DFT results

Calculations on Ba2Zr6BCl17 (I4/m) with r²SCAN+rVV10 yield a shear modulus G of 17.5 GPa, an E of 42.7 GPa, a negative ratio of transverse to axial strain of 0.22, a crystallographic density D_x of 3.71 g/cm3, a bulk modulus B of 24.7 GPa and a universal anisotropic index of 0.34. With r2SCAN meta-GGA, we obtain for intermetallic CaMg3Au4 (P4/mmm, No. 123) a shear modulus G of 28.1 GPa, an E of 75.3 GPa, a negative ratio of transverse to axial strain of 0.34, a crystallographic density D_x of 9.79 g/cm3, a bulk modulus B of 77.8 GPa and a universal anisotropic index of 0.58. With r2SCAN meta-GGA, we obtain for Co4InSb12 (Im-3) a shear modulus G of 57.9 GPa, an E of 143 GPa, a negative ratio of transverse to axial strain of 0.24, a crystallographic density D_x of 7.90 g/cm3, a bulk modulus B of 90.4 GPa and a universal anisotropic index of 0.28. Calculations on RhAsS (Pca21, No. 29) with r2SCAN meta-GGA yield a shear modulus G of 102 GPa, an E of 250 GPa, a negative ratio of transverse to axial strain of 0.23, a crystallographic density D_x of 7.11 g/cm3, a bulk modulus B of 155 GPa and a universal anisotropic index of 0.31. In the lab, RhAsS (pyrite-type derivative) shows a density of 7.22 g/cm³ (298 K, X-ray density). Calculations on the magnesium zinc oxide MgZnO2 (Pna21, No. 33) with r2SCAN meta-GGA yield a shear modulus G of 46.0 GPa, an E of 124 GPa, a negative ratio of transverse to axial strain of 0.35, a crystallographic density D_x of 4.28 g/cm3, a bulk modulus B of 136 GPa and a universal anisotropic index of 0.02. With r2SCAN meta-GGA, we obtain for orthorhombic perovskite terbium scandate a shear modulus G of 90.1 GPa, an E of 232 GPa, a negative ratio of transverse to axial strain of 0.29, a crystallographic density D_x of 6.79 g/cm3, a bulk modulus B of 178 GPa and a universal anisotropic index of 0.13. With r2SCAN meta-GGA, we obtain for intermetallic Ba3SrAg4 (Pm, No. 6) a shear modulus G of 12.1 GPa, an E of 31.3 GPa, a negative ratio of transverse to axial strain of 0.29, a crystallographic density D_x of 5.52 g/cm3, a bulk modulus B of 24.5 GPa and a universal anisotropic index of 0.24. With r2SCAN meta-GGA, we obtain for intermetallic Rh4Zn (I4/m, No. 87) a shear modulus G of 113 GPa, an E of 293 GPa, a negative ratio of transverse to axial strain of 0.30, a crystallographic density D_x of 11.6 g/cm3, a bulk modulus B of 242 GPa and a universal anisotropic index of 0.57. With r²SCAN+U, we obtain for the strontium chromium fluoride SrCr2F6 (C2/m, No. 12) a shear modulus G of 17.1 GPa, an E of 46.6 GPa, a negative ratio of transverse to axial strain of 0.36, a crystallographic density D_x of 3.67 g/cm3, a bulk modulus B of 53.1 GPa and a universal anisotropic index of 3.3. Calculations on Ba2ZrOSe3 (Immm, No. 71) with r²SCAN+rVV10 yield a shear modulus G of 31.3 GPa, an E of 81.2 GPa, a negative ratio of transverse to axial strain of 0.30, a crystallographic density D_x of 5.52 g/cm3, a bulk modulus B of 66.4 GPa and a universal anisotropic index of 2.9. With r2SCAN meta-GGA, we obtain for CaPd2Zn3 (P6/mmm) a shear modulus G of 40.6 GPa, an E of 107 GPa, a negative ratio of transverse to axial strain of 0.32, a crystallographic density D_x of 7.20 g/cm3, a bulk modulus B of 94.2 GPa and a universal anisotropic index of 0.14. With r2SCAN meta-GGA, we obtain for La4Ni3Pd (Pmm2) a shear modulus G of 13.8 GPa, an E of 38.5 GPa, a negative ratio of transverse to axial strain of 0.39, a crystallographic density D_x of 7.42 g/cm3, a bulk modulus B of 60.2 GPa and a universal anisotropic index of 2.0. Calculations on the samarium europium beryllium oxide Sm2EuBeO5 (P21/c, No. 14) with r2SCAN meta-GGA yield a shear modulus G of 80.7 GPa, an E of 206 GPa, a negative ratio of transverse to axial strain of 0.28, a crystallographic density D_x of 8.16 g/cm3, a bulk modulus B of 151 GPa and a universal anisotropic index of 0.17. Calculations on Ga2SeS2 (Imm2) with r2SCAN meta-GGA yield a shear modulus G of 23.5 GPa, an E of 58.0 GPa, a negative ratio of transverse to axial strain of 0.23, a crystallographic density D_x of 4.09 g/cm3, a bulk modulus B of 35.2 GPa and a universal anisotropic index of 1.5. Calculations on BaNd2ZnO5 (I4/mcm) with r2SCAN meta-GGA yield a shear modulus G of 68.8 GPa, an E of 175 GPa, a negative ratio of transverse to axial strain of 0.27, a crystallographic density D_x of 7.16 g/cm3, a bulk modulus B of 129 GPa and a universal anisotropic index of 0.05. With r2SCAN meta-GGA, we obtain for stenonite (Sr2Al(CO3)F5) a shear modulus G of 31.5 GPa, an E of 81.7 GPa, a negative ratio of transverse to axial strain of 0.30, a crystallographic density D_x of 3.85 g/cm3, a bulk modulus B of 64.9 GPa and a universal anisotropic index of 1.4. When it is measured, the density is 3.86 g/cm³ (stenonite, monoclinic). With r2SCAN meta-GGA, we obtain for intermetallic Cu2Au7 (P-31m, No. 162) a shear modulus G of 24.4 GPa, an E of 69.6 GPa, a negative ratio of transverse to axial strain of 0.42, a crystallographic density D_x of 17 g/cm3, a bulk modulus B of 153 GPa and a universal anisotropic index of 1.3. With r2SCAN meta-GGA, we obtain for the magnesium iridium zinc boride Mg3Ir3Zn2B (P-62m, No. 189) a shear modulus G of 85.6 GPa, an E of 218 GPa, a negative ratio of transverse to axial strain of 0.27, a crystallographic density D_x of 10.7 g/cm3, a bulk modulus B of 158 GPa and a universal anisotropic index of 0.10. Calculations on intermetallic ZrVRh6 (P4/mmm, No. 123) with r2SCAN meta-GGA yield a shear modulus G of 138 GPa, an E of 350 GPa, a negative ratio of transverse to axial strain of 0.27, a crystallographic density D_x of 11 g/cm3, a bulk modulus B of 251 GPa and a universal anisotropic index of 0.35. With r²SCAN+rVV10, we obtain for SrSnOTe (Pnma) a shear modulus G of 20.5 GPa, an E of 50.6 GPa, a negative ratio of transverse to axial strain of 0.24, a crystallographic density D_x of 5.63 g/cm3, a bulk modulus B of 28.9 GPa and a universal anisotropic index of 2.8. Calculations on Sr2ScO3F (P4/nmm) with r2SCAN meta-GGA yield a shear modulus G of 50.3 GPa, an E of 130 GPa, a negative ratio of transverse to axial strain of 0.29, a crystallographic density D_x of 4.53 g/cm3, a bulk modulus B of 105 GPa and a universal anisotropic index of 0.16. Calculations on KScH2As2O8 (C2/c, No. 15) with r2SCAN meta-GGA yield a shear modulus G of 26.0 GPa, an E of 66.1 GPa, a negative ratio of transverse to axial strain of 0.27, a crystallographic density D_x of 3.13 g/cm3, a bulk modulus B of 40.7 GPa and a universal anisotropic index of 1.6. Calculations on the titanium molybdenum boride Ti3Mo3B4 (Amm2, No. 38) with r2SCAN meta-GGA yield a shear modulus G of 194 GPa, an E of 463 GPa, a negative ratio of transverse to axial strain of 0.20, a crystallographic density D_x of 6.98 g/cm3, a bulk modulus B of 254 GPa and a universal anisotropic index of 0.04. Calculations on BaCoNiGe2 (I-4m2) with r2SCAN meta-GGA yield a shear modulus G of 33.6 GPa, an E of 84.9 GPa, a negative ratio of transverse to axial strain of 0.26, a crystallographic density D_x of 6.56 g/cm3, a bulk modulus B of 58.7 GPa and a universal anisotropic index of 1.3.